Relaxed structures from a DFT study of the etch step (*Cl)3(*O)(*OH)ZrCl → the surface without it + ZrCl4(g) (ZrCl4 leaving; once the site has reacted with 4 HCl) on bare monoclinic ZrO2(001)

They can include metastable forms, forms that only their symmetry keeps from distorting, and reference structures, such as a clean host or a free molecule. Many lattices were held, and may come from another functional. Learned potentials proposed many of the starting structures, and made any amorphous part.

A slab (2 Cl, 2 H, 64 O and 32 Zr atoms), relaxed in r2SCAN+rVV10 with the first 24 atoms held:
100
Lattice="10.2553 0 0 0 10.4642 0 0 0 25" pbc="T T F"
O 4.068 3.734 6
O 9.196 3.734 6
O 4.068 8.966 6
O 9.196 8.966 6
O 1.314 1.067 6.239
O 6.441 1.067 6.239
O 1.314 6.299 6.239
O 6.441 6.299 6.239
Zr 2.827 5.001 6.896
Zr 7.954 5.001 6.896
Zr 2.827 10.233 6.896
Zr 7.954 10.233 6.896
Zr 0.121 2.426 7.085
Zr 5.249 2.426 7.085
Zr 0.121 7.658 7.085
Zr 5.249 7.658 7.085
O 1.55 3.726 7.686
O 6.678 3.726 7.686
O 1.55 8.959 7.686
O 6.678 8.959 7.686
O 3.697 1.302 7.989
O 8.825 1.302 7.989
O 3.697 6.534 7.989
O 8.825 6.534 7.989
O 3.957 3.997 8.599
O 9.09 3.993 8.589
O 3.956 9.225 8.604
O 9.079 9.226 8.61
O 0.927 1.581 8.975
O 6.054 1.581 8.969
O 0.924 6.818 8.987
O 6.05 6.826 8.983
Zr 2.508 2.828 9.492
Zr 7.635 2.827 9.488
Zr 2.494 8.075 9.5
Zr 7.62 8.072 9.509
Zr 4.809 0.232 9.816
Zr 9.933 0.234 9.816
Zr 4.801 5.471 9.82
Zr 9.936 5.456 9.818
O 1.233 4.168 10.342
O 6.376 4.2 10.31
O 1.221 9.408 10.353
O 6.353 9.403 10.365
O 3.27 1.318 10.722
O 8.38 1.295 10.72
O 3.248 6.565 10.747
O 8.377 6.541 10.757
O 3.649 3.9 11.198
O 8.784 3.877 11.167
O 3.596 9.128 11.217
O 8.728 9.098 11.237
O 5.669 1.056 11.643
O 0.525 1.043 11.664
O 0.479 6.236 11.701
O 5.619 6.271 11.687
Zr 7.235 4.987 12.113
Zr 2.088 4.963 12.155
Zr 2.066 10.217 12.156
Zr 7.231 10.26 12.152
Zr 4.479 2.456 12.472
Zr 9.616 2.484 12.495
Zr 4.342 7.633 12.501
Zr 9.473 7.598 12.526
O 6.081 3.59 12.956
O 0.725 8.93 13.033
O 0.945 3.612 13.069
O 5.802 9.07 13.067
O 2.964 1.289 13.342
O 8.106 1.329 13.362
O 2.826 6.461 13.392
O 7.88 6.525 13.42
O 8.44 3.98 13.781
O 3.319 3.912 13.88
O 3.122 9.13 13.886
O 8.264 9.19 13.902
O 5.158 6.893 14.348
O 0.294 1.57 14.393
O 5.358 1.622 14.393
O 0.006 6.776 14.406
Zr 7.053 2.726 14.828
Zr 2.036 2.519 14.87
Zr 1.525 8.045 14.893
Zr 6.679 8.114 14.861
Zr 4.233 0.063 14.955
Zr 9.283 0.164 15.023
Zr 3.871 5.535 15.104
Zr 8.786 5.558 15.158
O 5.852 4.509 15.412
O 0.374 9.36 15.819
O 2.817 1.014 15.913
O 5.584 9.401 15.867
O 7.978 1.27 15.956
O 2.743 6.891 15.986
O 7.744 6.931 16.065
Cl 0.595 4.345 16.156
H 6.137 4.635 16.33
O 8.001 3.941 16.405
H 8.602 3.402 16.93
Cl 3.474 3.756 16.916

A slab (3 Cl, 3 H, 64 O and 32 Zr atoms), relaxed in r2SCAN+rVV10 with the first 24 atoms held:
102
Lattice="10.2553 0 0 0 10.4642 0 0 0 25" pbc="T T F"
O 4.068 3.734 6
O 9.196 3.734 6
O 4.068 8.966 6
O 9.196 8.966 6
O 1.314 1.067 6.239
O 6.441 1.067 6.239
O 1.314 6.299 6.239
O 6.441 6.299 6.239
Zr 2.827 5.001 6.896
Zr 7.954 5.001 6.896
Zr 2.827 10.233 6.896
Zr 7.954 10.233 6.896
Zr 0.121 2.426 7.085
Zr 5.249 2.426 7.085
Zr 0.121 7.658 7.085
Zr 5.249 7.658 7.085
O 1.55 3.726 7.686
O 6.678 3.726 7.686
O 1.55 8.959 7.686
O 6.678 8.959 7.686
O 3.697 1.302 7.989
O 8.825 1.302 7.989
O 3.697 6.534 7.989
O 8.825 6.534 7.989
O 3.951 3.999 8.607
O 9.089 3.988 8.583
O 3.961 9.227 8.606
O 9.069 9.217 8.612
O 0.944 1.567 8.941
O 6.062 1.571 8.967
O 0.937 6.805 8.98
O 6.052 6.822 8.974
Zr 2.505 2.822 9.494
Zr 7.627 2.835 9.486
Zr 2.497 8.077 9.499
Zr 7.606 8.078 9.522
Zr 4.816 0.231 9.832
Zr 9.942 0.235 9.789
Zr 4.797 5.48 9.822
Zr 9.939 5.453 9.809
O 6.356 4.195 10.321
O 1.219 9.401 10.341
O 1.207 4.125 10.37
O 6.339 9.389 10.417
O 3.285 1.328 10.733
O 8.393 1.303 10.717
O 8.397 6.555 10.746
O 3.258 6.578 10.755
O 8.763 3.887 11.145
O 3.631 3.911 11.215
O 3.603 9.143 11.215
O 8.725 9.126 11.25
O 0.562 1.076 11.572
O 5.682 1.085 11.648
O 0.492 6.22 11.684
O 5.653 6.322 11.656
Zr 7.227 4.996 12.112
Zr 2.064 10.234 12.149
Zr 2.063 4.929 12.181
Zr 7.252 10.295 12.184
Zr 9.601 2.452 12.436
Zr 4.459 2.462 12.495
Zr 4.333 7.625 12.494
Zr 9.507 7.614 12.502
O 6.02 3.664 12.996
O 0.778 8.909 12.997
O 0.916 3.582 13.129
O 5.75 9.19 13.185
O 8.089 1.382 13.335
O 2.954 1.281 13.376
O 2.865 6.42 13.385
O 7.897 6.552 13.408
O 8.434 3.999 13.733
O 3.161 9.074 13.843
O 3.275 3.87 13.905
O 8.302 9.225 13.943
O 0.324 1.413 14.171
O 0.037 6.789 14.322
O 5.218 6.848 14.303
O 5.37 1.603 14.363
Zr 7.063 2.73 14.822
Zr 6.8 8.014 14.843
Zr 4.507 10.331 14.796
Zr 1.934 2.467 14.858
Zr 1.58 8.002 14.862
Zr 3.922 5.489 15.102
Zr 8.88 5.515 15.121
Zr 9.357 0.198 15.165
O 5.898 4.499 15.514
O 0.402 9.238 15.804
O 2.929 0.724 15.855
O 7.826 1.205 15.891
O 5.689 9.287 15.904
Cl 0.799 4.631 16.043
O 2.873 6.898 15.967
O 7.825 6.859 16.07
O 8.198 3.87 16.335
H 6.203 4.635 16.424
H 2.583 0.614 16.752
H 8.812 3.303 16.83
Cl 3.479 3.532 16.844
Cl 0.433 1.637 17.047

A slab (3 Cl, 3 H, 64 O and 32 Zr atoms), relaxed in r2SCAN+rVV10 with the first 24 atoms held:
102
Lattice="10.2553 0 0 0 10.4642 0 0 0 25" pbc="T T F"
O 4.068 3.734 6
O 9.196 3.734 6
O 4.068 8.966 6
O 9.196 8.966 6
O 1.314 1.067 6.239
O 6.441 1.067 6.239
O 1.314 6.299 6.239
O 6.441 6.299 6.239
Zr 2.827 5.001 6.896
Zr 7.954 5.001 6.896
Zr 2.827 10.233 6.896
Zr 7.954 10.233 6.896
Zr 0.121 2.426 7.085
Zr 5.249 2.426 7.085
Zr 0.121 7.658 7.085
Zr 5.249 7.658 7.085
O 1.55 3.726 7.686
O 6.678 3.726 7.686
O 1.55 8.959 7.686
O 6.678 8.959 7.686
O 3.697 1.302 7.989
O 8.825 1.302 7.989
O 3.697 6.534 7.989
O 8.825 6.534 7.989
O 3.952 3.997 8.607
O 9.088 3.992 8.581
O 3.959 9.228 8.608
O 9.07 9.219 8.617
O 0.937 1.573 8.954
O 6.058 1.577 8.969
O 0.935 6.81 8.978
O 6.05 6.823 8.976
Zr 2.504 2.827 9.493
Zr 7.63 2.834 9.488
Zr 2.497 8.076 9.501
Zr 7.606 8.077 9.518
Zr 4.815 0.235 9.827
Zr 9.935 0.238 9.801
Zr 4.796 5.477 9.822
Zr 9.932 5.462 9.806
O 1.215 4.154 10.343
O 6.357 4.193 10.318
O 1.216 9.4 10.343
O 6.353 9.408 10.389
O 3.282 1.33 10.732
O 8.388 1.306 10.725
O 8.385 6.555 10.748
O 3.261 6.579 10.761
O 8.767 3.888 11.145
O 3.623 3.909 11.222
O 3.605 9.138 11.221
O 8.725 9.123 11.266
O 0.552 1.06 11.599
O 5.677 1.073 11.655
O 0.486 6.249 11.682
O 5.65 6.308 11.654
Zr 7.232 4.995 12.105
Zr 2.061 10.221 12.149
Zr 2.043 4.929 12.171
Zr 7.235 10.278 12.183
Zr 4.43 2.445 12.495
Zr 9.621 2.467 12.453
Zr 4.355 7.62 12.494
Zr 9.494 7.618 12.514
O 5.999 3.669 12.987
O 0.783 8.902 13.026
O 0.87 3.643 13.068
O 5.817 9.077 13.103
O 2.936 1.252 13.361
O 8.113 1.35 13.377
O 2.817 6.432 13.415
O 7.905 6.546 13.408
O 8.402 3.999 13.734
O 3.265 3.826 13.95
O 3.184 9.06 13.865
O 8.315 9.219 13.997
O 0.302 1.478 14.239
O 5.348 1.615 14.343
O 5.19 6.81 14.311
O 0.037 6.796 14.36
Zr 7 2.772 14.793
Zr 1.677 7.879 14.786
Zr 6.74 8.032 14.847
Zr 4.359 10.435 14.904
Zr 1.998 2.349 15.019
Zr 9.217 0.303 15.128
Zr 3.917 5.425 15.112
Zr 8.858 5.516 15.13
O 5.867 4.494 15.524
O 2.937 0.847 15.909
O 7.723 1.235 15.897
O 0.488 9.271 15.861
O 5.641 9.302 15.876
O 2.85 6.857 15.988
Cl 0.748 4.542 16.061
O 7.798 6.857 16.062
O 8.141 3.875 16.332
H 6.175 4.614 16.435
H 0.875 9.727 16.63
H 8.739 3.3 16.834
Cl 3.49 3.639 16.957
Cl 0.255 1.482 17.138

A slab (4 Cl, 4 H, 64 O and 32 Zr atoms), relaxed in r2SCAN+rVV10 with the first 24 atoms held:
104
Lattice="10.2553 0 0 0 10.4642 0 0 0 25" pbc="T T F"
O 4.068 3.734 6
O 9.196 3.734 6
O 4.068 8.966 6
O 9.196 8.966 6
O 1.314 1.067 6.239
O 6.441 1.067 6.239
O 1.314 6.299 6.239
O 6.441 6.299 6.239
Zr 2.827 5.001 6.896
Zr 7.954 5.001 6.896
Zr 2.827 10.233 6.896
Zr 7.954 10.233 6.896
Zr 0.121 2.426 7.085
Zr 5.249 2.426 7.085
Zr 0.121 7.658 7.085
Zr 5.249 7.658 7.085
O 1.55 3.726 7.686
O 6.678 3.726 7.686
O 1.55 8.959 7.686
O 6.678 8.959 7.686
O 3.697 1.302 7.989
O 8.825 1.302 7.989
O 3.697 6.534 7.989
O 8.825 6.534 7.989
O 3.952 3.999 8.6
O 9.092 3.991 8.58
O 3.961 9.227 8.604
O 9.066 9.22 8.613
O 0.936 1.575 8.954
O 6.06 1.571 8.972
O 0.933 6.809 8.988
O 6.049 6.825 8.969
Zr 2.505 2.827 9.489
Zr 7.629 2.838 9.487
Zr 2.503 8.074 9.502
Zr 7.602 8.078 9.517
Zr 4.812 0.23 9.833
Zr 9.935 0.235 9.797
Zr 4.79 5.483 9.816
Zr 9.935 5.454 9.812
O 6.36 4.208 10.304
O 1.222 9.405 10.334
O 1.212 4.142 10.361
O 6.329 9.378 10.422
O 3.275 1.332 10.736
O 8.385 1.304 10.726
O 8.389 6.554 10.739
O 3.256 6.574 10.759
O 8.764 3.88 11.141
O 3.622 3.914 11.201
O 3.614 9.143 11.214
O 8.721 9.127 11.247
O 0.538 1.054 11.603
O 5.66 6.336 11.642
O 5.662 1.075 11.652
O 0.471 6.215 11.713
Zr 7.233 5.013 12.091
Zr 2.056 10.22 12.142
Zr 2.055 4.93 12.168
Zr 7.239 10.285 12.189
Zr 9.574 2.427 12.459
Zr 4.422 2.452 12.483
Zr 4.396 7.646 12.509
Zr 9.483 7.631 12.511
O 5.974 3.696 12.957
O 0.791 8.886 12.998
O 0.893 3.587 13.111
O 5.772 9.193 13.222
O 2.891 1.282 13.379
O 8.043 1.368 13.351
O 2.855 6.448 13.387
O 7.899 6.57 13.393
O 8.395 4.002 13.698
O 3.173 9.078 13.816
O 3.248 3.884 13.889
O 8.303 9.235 13.941
O 0.222 1.465 14.253
O 5.316 1.635 14.323
O 5.22 6.874 14.329
O 10.254 6.847 14.382
Zr 6.972 2.799 14.777
Zr 1.696 7.872 14.756
Zr 4.444 10.369 14.794
Zr 1.862 2.477 14.862
Zr 6.82 8.075 14.988
Zr 3.954 5.459 15.082
Zr 8.856 5.486 15.085
Zr 9.147 0.245 15.247
O 5.82 4.465 15.53
O 0.728 9.364 15.778
O 2.934 0.825 15.886
O 7.68 1.312 15.881
O 5.498 9.258 15.922
O 7.57 6.564 16.024
O 2.865 6.846 15.974
Cl 0.751 4.606 16.053
O 8.159 3.862 16.29
H 6.275 4.785 16.326
H 0.773 9.458 16.739
H 2.752 0.834 16.834
H 8.731 3.264 16.795
Cl 3.415 3.567 16.862
Cl 0.344 1.587 17.118
Cl 8.338 9.132 17.056

A slab (4 Cl, 4 H, 64 O and 32 Zr atoms), relaxed in r2SCAN+rVV10 with the first 24 atoms held:
104
Lattice="10.2553 0 0 0 10.4642 0 0 0 25" pbc="T T F"
O 4.068 3.734 6
O 9.196 3.734 6
O 4.068 8.966 6
O 9.196 8.966 6
O 1.314 1.067 6.239
O 6.441 1.067 6.239
O 1.314 6.299 6.239
O 6.441 6.299 6.239
Zr 2.827 5.001 6.896
Zr 7.954 5.001 6.896
Zr 2.827 10.233 6.896
Zr 7.954 10.233 6.896
Zr 0.121 2.426 7.085
Zr 5.249 2.426 7.085
Zr 0.121 7.658 7.085
Zr 5.249 7.658 7.085
O 1.55 3.726 7.686
O 6.678 3.726 7.686
O 1.55 8.959 7.686
O 6.678 8.959 7.686
O 3.697 1.302 7.989
O 8.825 1.302 7.989
O 3.697 6.534 7.989
O 8.825 6.534 7.989
O 3.95 3.995 8.607
O 9.096 3.989 8.578
O 3.958 9.226 8.604
O 9.064 9.221 8.62
O 0.939 1.571 8.948
O 6.064 1.568 8.971
O 0.939 6.805 8.974
O 6.055 6.82 8.966
Zr 2.497 2.832 9.499
Zr 7.636 2.833 9.483
Zr 2.494 8.079 9.498
Zr 7.602 8.075 9.52
Zr 4.811 0.232 9.83
Zr 9.932 0.243 9.798
Zr 4.802 5.476 9.814
Zr 9.944 5.456 9.813
O 6.368 4.2 10.3
O 1.203 9.396 10.349
O 1.217 4.145 10.376
O 6.32 9.368 10.422
O 3.285 1.341 10.733
O 8.393 1.311 10.726
O 3.262 6.576 10.756
O 8.391 6.555 10.753
O 8.78 3.892 11.136
O 3.632 3.927 11.222
O 3.59 9.144 11.205
O 8.7 9.12 11.266
O 0.567 1.085 11.58
O 5.661 6.312 11.638
O 5.664 1.054 11.657
O 0.492 6.248 11.675
Zr 7.239 4.99 12.099
Zr 2.05 10.227 12.144
Zr 2.077 4.962 12.197
Zr 7.21 10.249 12.204
Zr 9.612 2.458 12.443
Zr 4.442 2.464 12.484
Zr 4.346 7.616 12.474
Zr 9.464 7.608 12.515
O 6.058 3.605 12.931
O 0.705 8.967 13.028
O 0.939 3.596 13.121
O 5.733 9.151 13.205
O 2.929 1.286 13.366
O 8.126 1.306 13.352
O 2.827 6.485 13.398
O 7.896 6.516 13.43
O 8.446 3.963 13.704
O 3.149 9.08 13.813
O 3.31 3.904 13.939
O 8.248 9.165 14.002
O 0.283 1.479 14.223
O 5.196 6.806 14.25
O 5.362 1.591 14.327
O 0.095 6.724 14.272
Zr 1.637 7.915 14.746
Zr 1.967 2.485 14.844
Zr 7.036 2.747 14.779
Zr 4.516 10.327 14.773
Zr 6.74 7.911 14.987
Zr 9.215 0.254 15.095
Zr 8.945 5.47 15.114
Zr 3.969 5.533 15.268
O 5.893 4.382 15.431
O 2.896 0.676 15.835
O 7.76 1.209 15.889
O 0.358 9.186 15.872
O 5.728 9.368 15.9
O 2.693 6.89 15.984
O 8.065 6.906 16.049
Cl 0.794 4.523 16.109
O 8.2 3.848 16.297
H 6.166 4.646 16.33
H 0.638 9.502 16.745
H 2.767 0.737 16.791
H 8.754 3.276 16.849
Cl 3.468 3.389 16.845
Cl 0.314 1.415 17.129
Cl 5.297 6.507 17.238

A slab (4 Cl, 4 H, 64 O and 32 Zr atoms), relaxed in r2SCAN+rVV10 with the first 24 atoms held:
104
Lattice="10.2553 0 0 0 10.4642 0 0 0 25" pbc="T T F"
O 4.068 3.734 6
O 9.196 3.734 6
O 4.068 8.966 6
O 9.196 8.966 6
O 1.314 1.067 6.239
O 6.441 1.067 6.239
O 1.314 6.299 6.239
O 6.441 6.299 6.239
Zr 2.827 5.001 6.896
Zr 7.954 5.001 6.896
Zr 2.827 10.233 6.896
Zr 7.954 10.233 6.896
Zr 0.121 2.426 7.085
Zr 5.249 2.426 7.085
Zr 0.121 7.658 7.085
Zr 5.249 7.658 7.085
O 1.55 3.726 7.686
O 6.678 3.726 7.686
O 1.55 8.959 7.686
O 6.678 8.959 7.686
O 3.697 1.302 7.989
O 8.825 1.302 7.989
O 3.697 6.534 7.989
O 8.825 6.534 7.989
O 3.966 3.995 8.563
O 9.089 3.99 8.575
O 3.957 9.23 8.616
O 9.072 9.229 8.631
O 0.924 1.565 8.991
O 6.058 1.565 8.966
O 0.943 6.803 8.963
O 6.05 6.829 8.974
Zr 2.523 2.821 9.477
Zr 7.631 2.82 9.471
Zr 2.493 8.077 9.502
Zr 7.609 8.07 9.52
Zr 9.946 0.221 9.842
Zr 4.797 5.458 9.792
Zr 9.941 5.464 9.799
Zr 4.818 0.231 9.852
O 1.192 4.121 10.344
O 6.378 4.211 10.282
O 1.205 9.379 10.38
O 6.355 9.381 10.43
O 3.272 1.311 10.735
O 8.386 1.294 10.73
O 8.385 6.549 10.746
O 3.269 6.563 10.743
O 3.625 3.861 11.103
O 8.759 3.891 11.122
O 3.6 9.123 11.221
O 8.736 9.108 11.277
O 5.71 1.075 11.649
O 0.507 6.28 11.65
O 0.538 1.034 11.74
O 5.644 6.287 11.655
Zr 2.087 4.911 12.143
Zr 7.208 4.983 12.095
Zr 2.064 10.193 12.212
Zr 7.266 10.308 12.169
Zr 9.659 2.583 12.418
Zr 4.364 2.422 12.506
Zr 4.33 7.612 12.463
Zr 9.511 7.589 12.516
O 6.085 3.551 12.912
O 0.815 3.736 13.065
O 0.729 8.904 13.137
O 5.751 9.172 13.169
O 3.137 1.013 13.357
O 8.314 1.323 13.417
O 2.787 6.48 13.368
O 7.929 6.517 13.419
O 3.414 3.992 13.64
O 8.429 3.987 13.737
O 3.171 8.952 13.879
O 8.274 9.182 13.97
O 5.191 6.812 14.269
O 5.365 1.602 14.355
O 0.103 6.618 14.368
Zr 7.017 2.725 14.746
Zr 4.493 10.317 14.709
Zr 1.68 7.801 14.812
Zr 6.766 7.963 14.838
O 0.529 1.428 14.972
Zr 3.937 5.365 14.971
Zr 8.898 5.447 15.148
Zr 9.18 0.213 15.156
O 5.882 4.493 15.421
O 7.646 1.145 15.837
O 0.325 9.056 15.927
O 5.677 9.244 15.868
O 2.779 6.662 15.971
O 7.829 6.794 16.06
O 3.017 0.35 16.195
O 8.059 3.814 16.329
H 6.219 4.65 16.316
Zr 1.582 1.916 16.577
Cl 0.629 4.351 16.554
Cl 3.62 3.44 16.764
H 0.398 9.099 16.89
H 8.559 3.271 16.95
H 3.332 0.181 17.103
Cl 9.795 0.914 17.69
Cl 2.367 1.39 18.867

A slab (4 Cl, 4 H, 64 O and 32 Zr atoms), relaxed in r2SCAN+rVV10 with the first 24 atoms held:
104
Lattice="10.2553 0 0 0 10.4642 0 0 0 27.5" pbc="T T F"
O 4.068 3.734 6
O 9.196 3.734 6
O 4.068 8.966 6
O 9.196 8.966 6
O 1.314 1.067 6.239
O 6.441 1.067 6.239
O 1.314 6.299 6.239
O 6.441 6.299 6.239
Zr 2.827 5.001 6.896
Zr 7.954 5.001 6.896
Zr 2.827 10.233 6.896
Zr 7.954 10.233 6.896
Zr 0.121 2.426 7.085
Zr 5.249 2.426 7.085
Zr 0.121 7.658 7.085
Zr 5.249 7.658 7.085
O 1.55 3.726 7.686
O 6.678 3.726 7.686
O 1.55 8.959 7.686
O 6.678 8.959 7.686
O 3.697 1.302 7.989
O 8.825 1.302 7.989
O 3.697 6.534 7.989
O 8.825 6.534 7.989
O 3.967 3.995 8.564
O 9.09 3.989 8.574
O 3.958 9.23 8.618
O 9.074 9.228 8.63
O 0.925 1.563 8.992
O 6.059 1.564 8.968
O 0.944 6.803 8.963
O 6.051 6.829 8.976
Zr 2.526 2.817 9.478
Zr 7.632 2.818 9.471
Zr 2.496 8.074 9.504
Zr 7.613 8.068 9.52
Zr 9.95 0.217 9.843
Zr 4.8 5.457 9.794
Zr 9.944 5.461 9.799
Zr 4.822 0.228 9.855
O 1.197 4.119 10.342
O 6.381 4.21 10.283
O 1.208 9.374 10.382
O 6.36 9.38 10.431
O 3.274 1.307 10.737
O 8.391 1.293 10.731
O 8.39 6.547 10.745
O 3.271 6.559 10.746
O 3.63 3.855 11.106
O 8.762 3.891 11.121
O 3.604 9.118 11.226
O 8.74 9.105 11.278
O 0.542 1.03 11.741
O 5.713 1.068 11.653
O 0.511 6.275 11.652
O 5.646 6.282 11.66
Zr 2.093 4.906 12.143
Zr 7.212 4.98 12.097
Zr 2.067 10.19 12.216
Zr 7.268 10.301 12.173
Zr 9.659 2.578 12.411
Zr 4.369 2.417 12.513
Zr 4.332 7.607 12.472
Zr 9.517 7.586 12.517
O 6.094 3.542 12.913
O 0.821 3.726 13.059
O 0.733 8.903 13.145
O 5.757 9.163 13.172
O 3.144 1.005 13.361
O 8.324 1.314 13.418
O 2.791 6.474 13.374
O 7.938 6.51 13.419
O 3.419 3.987 13.644
O 8.437 3.979 13.738
O 3.177 8.945 13.888
O 8.282 9.173 13.974
O 5.197 6.802 14.275
O 5.372 1.596 14.363
O 0.112 6.612 14.37
Zr 7.027 2.715 14.748
Zr 4.498 10.312 14.72
Zr 1.685 7.796 14.819
Zr 6.773 7.953 14.839
O 0.542 1.417 14.984
Zr 3.941 5.358 14.98
Zr 8.911 5.435 15.149
Zr 9.191 0.202 15.159
O 5.885 4.48 15.424
O 7.656 1.135 15.839
O 0.329 9.049 15.937
O 5.686 9.236 15.871
O 2.783 6.657 15.978
O 7.836 6.78 16.058
O 3.024 0.343 16.206
O 8.069 3.804 16.33
H 6.227 4.641 16.317
Zr 1.586 1.908 16.59
Cl 0.637 4.348 16.564
Cl 3.625 3.433 16.773
H 0.401 9.089 16.9
H 8.565 3.259 16.953
H 3.34 0.174 17.113
Cl 9.798 0.913 17.7
Cl 2.379 1.371 18.875

A slab (4 Cl, 4 H, 64 O and 32 Zr atoms), relaxed in r2SCAN+rVV10 with the first 24 atoms held:
104
Lattice="10.2553 0 0 0 10.4642 0 0 0 27.5" pbc="T T F"
O 4.068 3.734 6
O 9.196 3.734 6
O 4.068 8.966 6
O 9.196 8.966 6
O 1.314 1.067 6.239
O 6.441 1.067 6.239
O 1.314 6.299 6.239
O 6.441 6.299 6.239
Zr 2.827 5.001 6.896
Zr 7.954 5.001 6.896
Zr 2.827 10.233 6.896
Zr 7.954 10.233 6.896
Zr 0.121 2.426 7.085
Zr 5.249 2.426 7.085
Zr 0.121 7.658 7.085
Zr 5.249 7.658 7.085
O 1.55 3.726 7.686
O 6.678 3.726 7.686
O 1.55 8.959 7.686
O 6.678 8.959 7.686
O 3.697 1.302 7.989
O 8.825 1.302 7.989
O 3.697 6.534 7.989
O 8.825 6.534 7.989
O 3.964 3.993 8.573
O 9.093 3.993 8.568
O 3.956 9.228 8.619
O 9.081 9.226 8.621
O 0.926 1.562 8.995
O 6.06 1.561 8.963
O 0.945 6.809 8.965
O 6.052 6.824 8.979
Zr 2.524 2.811 9.486
Zr 7.632 2.821 9.459
Zr 2.5 8.068 9.51
Zr 7.621 8.066 9.511
Zr 4.819 0.229 9.849
Zr 9.954 0.207 9.847
Zr 4.801 5.455 9.8
Zr 9.95 5.465 9.8
O 1.216 4.137 10.328
O 6.366 4.192 10.294
O 1.214 9.364 10.394
O 6.36 9.381 10.419
O 3.267 1.286 10.739
O 8.409 1.318 10.726
O 8.401 6.564 10.74
O 3.265 6.54 10.761
O 3.641 3.836 11.134
O 8.757 3.919 11.095
O 3.61 9.09 11.233
O 8.743 9.13 11.254
O 5.718 1.066 11.643
O 0.553 1.023 11.739
O 0.52 6.268 11.665
O 5.64 6.268 11.667
Zr 7.207 4.973 12.099
Zr 2.107 4.892 12.161
Zr 2.106 10.212 12.211
Zr 7.233 10.266 12.166
Zr 9.638 2.572 12.346
Zr 4.415 2.433 12.543
Zr 4.315 7.572 12.5
Zr 9.535 7.614 12.505
O 6.141 3.522 12.961
O 0.861 3.637 12.984
O 5.752 9.093 13.146
O 0.709 9.004 13.171
O 3.202 1.015 13.377
O 8.366 1.279 13.408
O 2.768 6.455 13.422
O 7.958 6.486 13.393
O 3.457 3.975 13.697
O 8.473 3.952 13.721
O 3.181 8.955 13.894
O 8.255 9.118 13.913
O 0.091 6.738 14.338
O 5.194 6.707 14.306
O 5.534 1.508 14.364
Zr 7.133 2.686 14.8
Zr 1.695 7.838 14.848
Zr 6.762 7.902 14.827
Zr 4.51 10.319 14.756
Zr 9.269 0.121 15.016
Zr 3.902 5.33 15.08
Zr 8.958 5.454 15.097
O 0.579 1.38 15.242
O 5.816 4.316 15.518
O 7.945 1.118 15.929
Cl 0.932 4.429 15.928
O 5.717 9.212 15.856
O 2.857 6.783 16.013
O 7.841 6.755 16.033
O 0.322 9.081 15.972
O 3.211 0.511 16.255
O 8.194 3.853 16.297
H 6.212 4.553 16.371
Zr 1.572 1.938 16.781
H 0.605 9.324 16.882
H 8.717 3.388 16.985
H 3.3 0.024 17.096
Cl 3.566 3.473 17.178
Cl 1.539 0.019 18.436
Cl 10.088 2.609 18.356

A slab (4 Cl, 4 H, 64 O and 32 Zr atoms), relaxed in r2SCAN+rVV10 with the first 24 atoms held:
104
Lattice="10.2553 0 0 0 10.4642 0 0 0 27.5" pbc="T T F"
O 4.068 3.734 6
O 9.196 3.734 6
O 4.068 8.966 6
O 9.196 8.966 6
O 1.314 1.067 6.239
O 6.441 1.067 6.239
O 1.314 6.299 6.239
O 6.441 6.299 6.239
Zr 2.827 5.001 6.896
Zr 7.954 5.001 6.896
Zr 2.827 10.233 6.896
Zr 7.954 10.233 6.896
Zr 0.121 2.426 7.085
Zr 5.249 2.426 7.085
Zr 0.121 7.658 7.085
Zr 5.249 7.658 7.085
O 1.55 3.726 7.686
O 6.678 3.726 7.686
O 1.55 8.959 7.686
O 6.678 8.959 7.686
O 3.697 1.302 7.989
O 8.825 1.302 7.989
O 3.697 6.534 7.989
O 8.825 6.534 7.989
O 3.958 3.987 8.58
O 9.09 3.994 8.576
O 3.962 9.23 8.591
O 9.082 9.228 8.623
O 0.927 1.555 8.995
O 6.065 1.556 8.959
O 0.95 6.796 8.958
O 6.06 6.814 8.967
Zr 2.516 2.812 9.498
Zr 7.632 2.813 9.463
Zr 2.506 8.069 9.488
Zr 7.629 8.058 9.513
Zr 4.816 0.225 9.842
Zr 4.816 5.444 9.791
Zr 9.949 5.468 9.805
Zr 9.948 0.208 9.855
O 6.362 4.163 10.316
O 1.187 4.104 10.373
O 1.199 9.35 10.4
O 6.364 9.379 10.419
O 3.256 1.276 10.743
O 8.4 1.31 10.733
O 3.284 6.541 10.729
O 8.412 6.556 10.726
O 8.749 3.911 11.114
O 3.63 9.102 11.147
O 3.622 3.825 11.154
O 8.756 9.131 11.257
O 5.708 1.079 11.648
O 5.681 6.273 11.627
O 0.546 6.299 11.659
O 0.561 1.059 11.751
Zr 7.209 4.972 12.11
Zr 2.088 4.889 12.184
Zr 2.128 10.218 12.176
Zr 7.234 10.276 12.155
Zr 9.634 2.588 12.379
Zr 4.326 7.58 12.414
Zr 9.603 7.652 12.531
Zr 4.39 2.414 12.579
O 6.073 3.571 13.02
O 0.762 3.745 13.091
O 5.74 9.117 13.146
O 0.721 9.077 13.225
O 3.17 0.997 13.402
O 8.334 1.305 13.427
O 2.827 6.454 13.369
O 8.039 6.494 13.369
O 3.378 3.945 13.712
O 8.412 3.964 13.744
O 3.219 8.917 13.689
O 8.243 9.134 13.878
O 5.258 6.69 14.229
O 5.466 1.489 14.407
O 0.175 6.794 14.391
Zr 4.477 10.218 14.747
Zr 7.041 2.709 14.831
Zr 6.8 7.888 14.79
Zr 1.767 8.035 14.925
Zr 9.158 0.135 15.049
Zr 3.914 5.39 14.971
Zr 9.043 5.473 15.059
O 0.421 1.431 15.439
O 5.628 4.249 15.684
O 5.806 9.216 15.824
O 7.833 1.137 15.959
O 2.853 6.737 15.962
O 7.854 6.701 15.99
O 0.089 9.051 15.996
O 2.846 9.685 15.973
O 8.176 3.886 16.251
Cl 0.968 4.547 16.299
H 6.165 4.638 16.391
Cl 3.497 2.373 16.945
H 0.36 9.318 16.896
H 2.736 9.859 16.922
Zr 1.097 2.108 17.065
H 8.484 3.542 17.109
Cl 1.303 0.086 18.463
Cl 9.689 2.797 18.688
